First-principles data

* an O vacancy with added F near the interface of Al2O3 on Ge(001), 0.4 Å into the amorphous Al2O3 from interface 1, the upper (001) face of Ge against Al2O3: r²SCAN (remark: one site in one model; one charge is only metastable; includes a wider rearrangement of the stack; the same calculation in HSE06 missed its lab check) transition level above valence band of Ge (-2/-3) 0.53 eV
* a Si vacancy near the interface of pseudomorphic Ge on Si(001), 7.5 Å into the Si from interface 1, at a site bonded to 4 Si: TASK (remark: one site in one model; one charge is only metastable; the same calculation in HSE06 missed its lab check) transition level above valence band of Ge (0/-1) -0.31 eV, transition level above valence band of Ge (-1/-2) -0.27 eV
* HfO2/Ge(001) interface with a nearby oxygen vacancy, 0.2 Å into the amorphous HfO2 from interface 2, the lower (001) face of Ge against HfO2, at a site bonded to 2 Ge + 1 Hf: TASK (remark: one site in one model; one charge is only metastable; includes a wider rearrangement of the stack; a lower structure may be missing; the same calculation in HSE06 missed its lab check) transition level above valence band of Ge (+2/0) -0.73 eV
* H interstitial near the GeO2–Ge(111) interface, host a-GeO2, depth from interface 1: 5.8 Å, bonded neighbors: 1 O at q = +1, 1 O at q = -1: HISS (remark: one site in one model; a metastable level in HSE06; includes a wider rearrangement of the stack; the H stays a proton, with its electrons on the stack's own atoms; the same calculation in HSE06 missed its lab check) transition level above valence band of Ge (0/-1) 0.63 eV
* H interstitial near the SiO2–Ge(001) interface, depth 7.2 Å in Ge (interface 2), bonded to 2 Ge in charge state +1 and to 1 Ge in charge state -1: r²SCAN (remark: one site in one model; a metastable level in HSE06; the same calculation in HSE06 missed its lab check) transition level above valence band of Ge (+1/0) 0.23 eV, transition level above valence band of Ge (0/-1) 0.16 eV